Calculated properties

At the r2SCAN+D3(BJ) level, zinc-blende CdTe [F-43m] (+1.5% biaxial strain in the (001) plane, other dimensions held) shows an elastic strain energy of 4.177 meV per atom and a mean in-plane stress (negative in compression) of 1.284 GPa. At the PET-OMat-S+D3(BJ) (machine-learned potential) level, CdSnO3 [Pnma] (+1.5% uniaxial strain along [010]) shows an elastic strain energy of 1.724 meV per atom and a uniaxial stress (tension positive) of 2.889 GPa. At the PET-OMat-S (machine-learned potential) level, Ti2AlGaO6 [R3, No. 146] (biaxially strained by +1.5% in the (0001) plane) shows an elastic strain energy of 5.344 meV per atom and a mean in-plane stress (negative in compression) of 5.801 GPa. According to MACE-MPA-0 (machine-learned potential), In4PAs2Sb [Amm2] (+1.6% uniaxial strain along [010], other dimensions held) has an elastic strain energy of 1.875 meV per atom and a uniaxial stress (tension positive) of 1.217 GPa. According to EAM (force field), ordered W0.875Mo0.125 [P-4m2, No. 115] (-3% uniaxial deformation along [110]) has an elastic strain energy of 15.19 meV per atom and a uniaxial stress (tension positive) of -9.654 GPa. At the PET-OMAD-S (machine-learned potential) level, Ba2Hf2P3Cl3 [P-6m2, No. 187] (biaxially strained by -3% in the (0001) plane) shows an elastic strain energy of 9.584 meV per atom and a mean in-plane stress (negative in compression) of -2.357 GPa. According to rigid-ion Morse (force field), BaSrTi2O6 [P4/mmm] (+4.5% shear strain between [110] and [001]) has an elastic strain energy of 9.979 meV per atom and a shear component of the stress tensor of 5.717 GPa. At the Stillinger-Weber (force field) level, a two-dimensional structure of WSeTe (uniaxial Δa/a0 = +0.75%, with a the shortest lattice vector) shows an elastic strain energy of 0.615 meV per atom and an in-plane uniaxial stress (+ tensile, − compressive) of 0.766 N/m. At the PBE level, ordered Sc0.5Ga0.5N [R-3m, No. 166] (biaxially strained by +0.5% in the (0001) plane) shows an elastic strain energy of 0.728 meV per atom and a mean in-plane stress (negative in compression) of 2.358 GPa. According to MACE-MPA-0 (machine-learned potential), NaLiTa2O6 [R3, No. 146] (+1.5% uniaxial deformation along [0001], cell otherwise fixed) has an elastic strain energy of 1.650 meV per atom and a uniaxial stress (tension positive) of 2.982 GPa. According to MACE-MPA-0+D3(BJ) (machine-learned potential), Mg2GeSiO6 [R3] (-3.6% biaxial strain in the (0001) plane) has an elastic strain energy of 38.58 meV per atom and a mean in-plane stress (negative in compression) of -19.33 GPa. At the PBE level, ordered AlAs0.75Sb0.25 [R3m, No. 160] (biaxially strained by +2% in the (0001) plane) shows an elastic strain energy of 8.109 meV per atom and a mean in-plane stress (negative in compression) of 2.534 GPa.